the cubic Ba₃SnO (110)/cubic niobium carbide (100) interface was studied in r2SCAN+rVV10, where its work of separation equals 0.82 J/m², its shortest distance across equals 2.91 Å and its contact potential equals -1.77 eV.